Simulation summary

Formula, System, Method, Remark, Result
aqueous cleavage of the B-N bond of B(OH)2-NHBH2 (a cluster model of boron nitride) by HF with H3O⁺, "3 further explicit waters, etchant at 1 mol/L, its parts already together, associative path", ωB97M-V/C-PCM//B3LYP-D4, this method missed its lab check, "ΔG‡(25 °C, largest rise from reactants or any earlier minimum) 63.7 kJ mol⁻¹; log10 k (Eyring, per bond, k in s⁻¹, 25 °C, 1 M preassociated etchant) 1.6"
breaking of the Si-Si bond by HF in aqueous solution (SiGe modeled as the cluster SiH2(OH)-Si(GeH3)3), "3 further explicit waters, etchant at 1 mol/L, an alternative to the lowest path found, associative path", ωB97M-V/C-PCM//B3LYP-D4, this method missed its lab check, "ΔG‡(25 °C, largest rise from reactants or any earlier minimum) 76.0 kJ mol⁻¹"
NH3-induced splitting of Si(OH)3-OSiH3 (SiO2 model cluster) at its Si–O bond under aqueous conditions, "3 further explicit waters, etchant at 1 mol/L, associative path", ωB97M-V/C-PCM//B3LYP-D4, this method missed its lab check, "ΔG‡(25 °C, largest rise from reactants or any earlier minimum) 115.0 kJ mol⁻¹; log10 of the Eyring rate constant per bond (s⁻¹) at 25 °C and 1 M etchant -7.3"
"the aqueous cleavage of the Si-O bond of Si-OH at a corner of the cage Si4O6, whose other corners bear H (a cluster model of SiO2) by H3PO4", "3 further explicit waters, etchant at 1 mol/L, associative path", LC-ωPBE-D3(BJ)/SMD//B3LYP-D4, this method missed its lab check, "ΔG‡(25 °C, largest rise from reactants or any earlier minimum) 53.5 kJ mol⁻¹; log10 of the Eyring rate constant per bond (s⁻¹) at 25 °C and 1 M etchant 3.4"
rupture of the silicon–carbon bond of the low-k organosilicate model compound Si(OSiH3)3-CH3 by the OH⁻ anion in an aqueous medium, "3 further explicit waters, etchant at 1 mol/L, associative path", PBE0-D3(BJ)/SMD//B3LYP-D4, "this method missed its lab check; B3LYP-D4 and ωB97M-V disagree, so the saddle may be misplaced", "ΔG‡(25 °C, largest rise from reactants or any earlier minimum) 141.9 kJ mol⁻¹; log10 of the Eyring rate constant per bond (s⁻¹) at 25 °C and 1 M etchant -12.1"
aqueous-phase water attack that breaks the Si-O bond of the Si oxynitride model cluster Si(NH2)2(OH)-OSiH3, "3 further explicit waters, in pure water, associative path", ωB97M-V/C-PCM//B3LYP-D4, "this method missed its lab check; probably overstates the barrier, as another protonated group would leave first", "ΔG‡(25 °C, largest rise from reactants or any earlier minimum, incl. off-path) 71.6 kJ mol⁻¹; log10(k_Eyring/s⁻¹) per bond at 25 °C in pure water 0.3"
HF-mediated Si–N bond cleavage in the Si(NH2)3-NH2 cluster model of SiN_x in water, "3 further explicit waters, etchant at 1 mol/L, associative path", r2SCAN-D4/SMD//B3LYP-D4, this method missed its lab check; ωB97M-V's Si-N barriers are far below those from measured etch rates, "ΔG‡(25 °C, largest rise from reactants or any earlier minimum) 20.8 kJ mol⁻¹; log10 of the Eyring rate constant per bond (s⁻¹) at 25 °C and 1 M etchant 9.2"
wet-chemical scission of the organosilicate low-k model compound Si(OSiH3)3–CH3 at its Si–C bond by two molecules of HF in aqueous medium, "3 further explicit waters, etchant at 1 mol/L, its parts already together, associative path", r2SCAN-D4/SMD//B3LYP-D4, this method missed its lab check, "ΔG‡(25 °C, largest rise from reactants or any earlier minimum) 159.0 kJ mol⁻¹; log10 k (Eyring, per bond, k in s⁻¹, 25 °C, 1 M preassociated etchant) -15.1"
"aqueous cleavage of the Si-O bond of Si(CH3)-O at a corner of the cage Si4O6, whose other corners bear H (a cluster model of a low-k organosilicate) by water", "3 further explicit waters, in pure water, an alternative to the lowest path found, associative path", LC-ωPBE-D3(BJ)/SMD//B3LYP-D4, this method missed its lab check, "ΔG‡(25 °C, largest rise from reactants or any earlier minimum) 95.0 kJ mol⁻¹"
aqueous cleavage of the Si-N bond of Si(NH2)3-NH2 (a cluster model of silicon nitride) by water (helped by acetic acid), "3 further explicit waters, etchant at 1 mol/L, associative path", LC-ωPBE-D3(BJ)/SMD//B3LYP-D4, this method missed its lab check; ωB97M-V's Si-N barriers are far below those from measured etch rates, "ΔG‡(25 °C, largest rise from reactants or any earlier minimum) 43.9 kJ mol⁻¹; log10 of the Eyring rate constant per bond (s⁻¹) at 25 °C and 1 M etchant 5.1"
aqueous Si-Br bond breaking on post-halogen-etch Si (Si(SiH3)3-Br cluster) with HF as the attacking species, "1 further explicit water, etchant at 1 mol/L, associative path", DLPNO-CCSD(T)/CBS//B3LYP-D4 plus ωB97M-V/SMD solvation, "this method missed its lab check; rough, as its top isn't a saddle", "ΔG‡(25 °C, largest rise from reactants or any earlier minimum) 95.6 kJ mol⁻¹; log10 of the Eyring rate constant per bond (s⁻¹) at 25 °C and 1 M etchant -4.0"
the aqueous cleavage of the Si-N bond of Si(OH)3-N(SiH3)2 (a cluster model of silicon nitride) by water (helped by NH3), "3 further explicit waters, etchant at 1 mol/L, an alternative to the lowest path found, associative path", LC-ωPBE-D3(BJ)/SMD//B3LYP-D4, this method missed its lab check; ωB97M-V's Si-N barriers are far below those from measured etch rates, "ΔG‡(25 °C, largest rise from reactants or any earlier minimum) 73.9 kJ mol⁻¹"
"aqueous cleavage of the Si-C bond of Si(OH)3-CH=CH2 (a cluster model of a low-k film, as made or after a plasma) by acid hydrolysis with H3O⁺", "3 further explicit waters, etchant at 1 mol/L, direct path with no adduct", ωB97M-V/SMD//B3LYP-D4, "this method missed its lab check; probably too high, as the hydronium must stay beside the bond", "ΔG‡(25 °C, largest rise from reactants or any earlier minimum) 139.2 kJ mol⁻¹; log10 of the Eyring rate constant per bond (s⁻¹) at 25 °C and 1 M etchant -11.6; base-10 logarithm of the second-order rate constant per bond in L/(mol·s) from the Eyring equation at 25 °C and infinite dilution -11.6"
the aqueous cleavage of the Ge-H bond of GeF3-H by HF, "3 further explicit waters, etchant at 1 mol/L, an alternative to the lowest path found, associative path", ωB97M-V/SMD//B3LYP-D4, "this method missed its lab check; rough, as a constrained structure stands in for a saddle; ωB97M-V's barriers for Ge and SiGe are far above those from measured etch rates", "ΔG‡(25 °C, largest rise from reactants or any earlier minimum) 91.0 kJ mol⁻¹"
aqueous cleavage of the Si-O bond of Si(OH)2F-OSi(OH)3 (a cluster model of SiO2) by water (helped by acetic acid), "3 further explicit waters, etchant at 1 mol/L, associative path", r2SCAN-D4/SMD//B3LYP-D4, this method missed its lab check, "ΔG‡(25 °C, largest rise from reactants or any earlier minimum) 55.4 kJ mol⁻¹; log10 of the Eyring rate constant per bond (s⁻¹) at 25 °C and 1 M etchant 3.1"
OH⁻ attack on a GeCl(OH)2-OGeH3 cluster representing GeO2 with Ge–O bond rupture in aqueous medium, "3 further explicit waters, etchant at 1 mol/L, an alternative to the lowest path found, associative path", PBE0-D3(BJ)/SMD//B3LYP-D4, this method missed its lab check, "ΔG‡(25 °C, largest rise from reactants or any earlier minimum) 57.3 kJ mol⁻¹"
Si–N bond scission by aqueous HF/H3PO4 in the SiN_x model cluster Si(NH2)2F-NHSiH3, "3 further explicit waters, etchant at 1 mol/L, its parts already together, associative path", r2SCAN-D4/SMD//B3LYP-D4, "this method missed its lab check; probably overstates the barrier, as another protonated group would leave first; ωB97M-V's Si-N barriers are far below those from measured etch rates", "ΔG‡(25 °C, largest rise from reactants or any earlier minimum) 35.4 kJ mol⁻¹; log10 k (Eyring, per bond, k in s⁻¹, 25 °C, 1 M preassociated etchant) 6.6"
the aqueous cleavage of the Si-N bond of Si(NH2)2F-NHSiH3 (a cluster model of silicon nitride) by OH⁻, "1 further explicit water, etchant at 1 mol/L, associative path", LC-ωPBE-D3(BJ)/SMD//B3LYP-D4, "this method missed its lab check; with so few waters the separated reactants lie too high, so the etchant seems too reactive; ωB97M-V's Si-N barriers are far below those from measured etch rates", "ΔG‡(25 °C, largest rise from reactants or any earlier minimum) 45.1 kJ mol⁻¹; log10 of the Eyring rate constant per bond (s⁻¹) at 25 °C and 1 M etchant 4.9"
aqueous Si-Cl bond breaking on post-halogen-etch Si (SiH(SiH3)2-Cl cluster) with HF as the attacking species, "3 further explicit waters, etchant at 1 mol/L, associative path", ωB97M-V/SMD//B3LYP-D4, this method missed its lab check, "ΔG‡(25 °C, largest rise from reactants or any earlier minimum) 32.6 kJ mol⁻¹; log10 of the Eyring rate constant per bond (s⁻¹) at 25 °C and 1 M etchant 7.1; base-10 logarithm of the second-order rate constant per bond in L/(mol·s) from the Eyring equation at 25 °C and infinite dilution 7.1"
HF-induced splitting of SiF3-OSiH3 (SiO2 model cluster) at its Si–O bond under aqueous conditions, "3 further explicit waters, etchant at 1 mol/L, associative path", LC-ωPBE-D3(BJ)/SMD//B3LYP-D4, this method missed its lab check, "ΔG‡(25 °C, largest rise from reactants or any earlier minimum) 37.8 kJ mol⁻¹; log10 of the Eyring rate constant per bond (s⁻¹) at 25 °C and 1 M etchant 6.2"
hydrolytic Si–N scission by the acid H3O⁺(aq) in a Si(NHSiH3)(NH2)2-NH2 cluster representing silicon nitride, "3 further explicit waters, etchant at 1 mol/L, an alternative to the lowest path found, associative path", PBE0-D3(BJ)/SMD//B3LYP-D4, this method missed its lab check; ωB97M-V's Si-N barriers are far below those from measured etch rates, "ΔG‡(25 °C, largest rise from reactants or any earlier minimum) 32.2 kJ mol⁻¹"
aqueous oxidation of the Si-Si bond of Si(OH)-Si under the dimer of a nine-atom cage cut from Si(100) and capped with H (a cluster model of silicon) by peracetic acid, "3 further explicit waters, etchant at 1 mol/L, multistep oxidation", LC-ωPBE-D3(BJ)/SMD//B3LYP-D4, this method missed its lab check, "ΔG‡(25 °C, largest rise from reactants or any earlier minimum) 94.9 kJ mol⁻¹; log10 of the Eyring rate constant per bond (s⁻¹) at 25 °C and 1 M etchant -3.8"
reaction of H3PO4 with the arsenic-doped oxide model cluster Si(OH)3-OAs(OH)2 in water that breaks the Si–O bond, "3 further explicit waters, etchant at 1 mol/L, an alternative to the lowest path found, associative path", ωB97M-V/C-PCM//B3LYP-D4, this method missed its lab check, "ΔG‡(25 °C, largest rise from reactants or any earlier minimum) 83.1 kJ mol⁻¹"
the aqueous cleavage of the Ge-F bond of [GeF4-F]⁻ by water (helped by HF), "3 further explicit waters, etchant at 1 mol/L, an alternative to the lowest path found, associative path", LC-ωPBE-D3(BJ)/SMD//B3LYP-D4, this method missed its lab check, "ΔG‡(25 °C, largest rise from reactants or any earlier minimum) 73.4 kJ mol⁻¹"
"reaction Si(OH)3-OGa(OH)2(H2O) + H3PO4 (aqueous Si–O cleavage, Ga silicate cluster model)", "3 further explicit waters, etchant at 1 mol/L, associative path", ωB97M-V/C-PCM//B3LYP-D4, "this method missed its lab check; the metal has fewer neighbors than in many solids, so may react far more easily than its film; the metal may hold too few waters; forms with a further bridge, which can be much lower, were left out", "ΔG‡(25 °C, largest rise from reactants or any earlier minimum) 73.2 kJ mol⁻¹; log10 of the Eyring rate constant per bond (s⁻¹) at 25 °C and 1 M etchant 0.0"
"solution-phase oxidation by HO2⁻ of the Si–Si linkage in Si(SiH3)3–SiH3 (a cluster mimicking silicon, with water as solvent)", "3 further explicit waters, etchant at 1 mol/L, multistep oxidation", PBE0-D3(BJ)/SMD//B3LYP-D4, this method missed its lab check, "ΔG‡(25 °C, largest rise from reactants or any earlier minimum) 47.3 kJ mol⁻¹; log10 of the Eyring rate constant per bond (s⁻¹) at 25 °C and 1 M etchant 4.5"
aqueous oxidation of the Si-Si bond of Si(OSiH3)(SiH3)(OH)-SiH3 (a cluster model of silicon with oxygen) by H2O2, "3 further explicit waters, etchant at 1 mol/L, an alternative to the lowest path found, multistep oxidation", LC-ωPBE-D3(BJ)/SMD//B3LYP-D4, this method missed its lab check, "ΔG‡(25 °C, largest rise from reactants or any earlier minimum) 126.2 kJ mol⁻¹"
aqueous cleavage of the Si-N bond of Si(OH)2-NH in the ring Si(OH)2NH(SiH2NH)2 (a cluster model of silicon nitride) by F⁻, "3 further explicit waters, etchant at 1 mol/L, associative path", r2SCAN-D4/SMD//B3LYP-D4, this method missed its lab check; ωB97M-V's Si-N barriers are far below those from measured etch rates, "ΔG‡(25 °C, largest rise from reactants or any earlier minimum) 52.7 kJ mol⁻¹; log10 of the Eyring rate constant per bond (s⁻¹) at 25 °C and 1 M etchant 3.6"
Si–O bond-breaking step in the wet etching of SiO2 (modeled by the Si(OH)3-OSi(OH)3 cluster) by aqueous HF with H3PO4, "3 further explicit waters, etchant at 1 mol/L, its parts already together, associative path", LC-ωPBE-D3(BJ)/SMD//B3LYP-D4, this method missed its lab check, "ΔG‡(25 °C, largest rise from reactants or any earlier minimum) 61.7 kJ mol⁻¹; log10 k (Eyring, per bond, k in s⁻¹, 25 °C, 1 M preassociated etchant) 2.0"
H3PO4-mediated Si–N bond cleavage in the Si(NH2)F2-NHSiH3 cluster model of SiN_x in water, "3 further explicit waters, etchant at 1 mol/L, an alternative to the lowest path found, associative path", ωB97M-V/C-PCM//B3LYP-D4, this method missed its lab check; the vibrations don't confirm a saddle; ωB97M-V's Si-N barriers are far below those from measured etch rates, "ΔG‡(25 °C, largest rise from reactants or any earlier minimum) 49.2 kJ mol⁻¹"
H2F3⁻ attack on a Si(OH)3-OSiH3 cluster representing SiO2 with Si–O bond rupture in aqueous medium, "3 further explicit waters, etchant at 1 mol/L, an alternative to the lowest path found, associative path", r2SCAN-D4/SMD//B3LYP-D4, this method missed its lab check, "ΔG‡(25 °C, largest rise from reactants or any earlier minimum) 44.5 kJ mol⁻¹"
the aqueous cleavage of the Si-Si bond of Si(OSiH3)2(SiH3)-SiH3 (a cluster model of silicon under its native oxide) by HF, "3 further explicit waters, etchant at 1 mol/L, an alternative to the lowest path found, associative path", LC-ωPBE-D3(BJ)/SMD//B3LYP-D4, this method missed its lab check, "ΔG‡(25 °C, largest rise from reactants or any earlier minimum) 101.2 kJ mol⁻¹"